| formula | space group | system | theory | theoretical energy gap [eV] |
|---|---|---|---|---|
| W$_3$Au | Pm-3n, #223 | +1.6% axial strain along [111] at fixed cross-section | HSE06 | 0.00 |
| ordered In$_{0.4}$Al$_{0.6}$As$_{0.8}$Sb$_{0.2}$ | Imm2, #44 | - | optB88-vdW | 0.46 |
| Ba$_3$Au$_2$Zn$_2$P$_4$ | P-3m1, #164 | at 6 GPa | LDA | 0.00 |
| HfPtS$_4$ | P-3m1, #164 | - | rev-vdW-DF2 | 0.26 |
| ordered CsSrP$_{0.5}$As$_{0.5}$ | P4mm, #99 | -0.75% (001) biaxial strain | PBE0 | 2.47 |
| NdBi$_2$O$_4$Cl | P4/mmm, #123 | - | BEEF-vdW | 0.21 |
| HfTi2N3 | C2/m | - | SCAN | 0.00 |
| Rb2CdSnTe4 | I-42m | - | r2SCAN | 1.17 |
| Ta6NiAs2 | P-62m | - | HSE06 | 0.00 |
| ordered AlP$_{0.625}$As$_{0.375}$ | Amm2, #38 | ordered Amm2 structure with 38% unlike-atom pairs | LDA | 1.29 |
| BaNa$_2$GeSSe$_3$ | P1, #1 | - | HSE06 | 2.80 |
| ZnTiBr$_6$ | Fm-3m, #225 | - | HSE06 | 1.60 |